r2SCAN with HSE06 band edges run on zincblende aluminum phosphide, antisite aluminum on the phosphorus sublattice, under the most favorable growth conditions for the defect (remark: further charges may be stable) finished: formation energy with Fermi level in mid gap = 3.42 eV